DFT results

Q: What does DD-PBE0 on HSE06 geometries give for N on O's site next to a vacancy of In in InGaZnO4 in P2/m (Ga and Zn ordered in rows, charge 0, spin 1, on the In site with 6 O at a mean 2.19 Å and the O site with 1 Ga and 3 In at a mean 2.15 Å, about C1 symmetry, nucleus: Ga with 5 O at 1.86 to 2.09 Å, 4.49 Å from the atom with the most spin) (remark: the isotropic part lacks core polarization)?
A: The ⁶⁹Ga isotropic hyperfine coupling is -2.12 MHz and the axial hyperfine coupling constant b of ⁶⁹Ga (with A∥ = a + 2b) is 0.18 MHz.

Q: What does HSE06 hybrid DFT give for a substitutional iron impurity at the gallium site neighboring hydrogen in an interstitial position in wurtzite GaN in P6_3mc, No. 186 (charge 0, spin 2, about Cs symmetry, nucleus: Ga with 4 N at 1.92 to 1.96 Å, 3.25 Å from the atom with the most spin, mean of 2 alike) (remark: the isotropic part lacks core polarization)?
A: The ⁶⁹Ga isotropic hyperfine coupling is 15.9 MHz and the axial hyperfine coupling constant b of ⁶⁹Ga (with A∥ = a + 2b) is 1.19 MHz.

Q: What does DD-PBE0 on HSE06 geometries give for a gallium vacancy defect in beta-Ga2O3 (charge -1, spin 1, on the Ga site with 4 O at a mean 1.84 Å, about C2h symmetry, nucleus: Ga with 6 O at 1.92 to 2.09 Å, 1.97 Å from the atom with the most spin, mean of 4 alike) (remark: the isotropic part lacks core polarization)?
A: The ⁶⁹Ga isotropic hyperfine coupling is -42.8 MHz and the axial hyperfine coupling constant b of ⁶⁹Ga (with A∥ = a + 2b) is -0.24 MHz.